First-principles data

Formula	Space group	Case	Theory	Remark	Result
NiCu3	Pm-3m	-	LDA	without LO-TO splitting	highest Γ-point phonon frequency 294 1/cm
PbF2	Fm-3m	started as fluorite	PBE	doubtful: it includes the strain energy of another functional's geometry	total-energy difference E − E_Pnma -25.87 meV/atom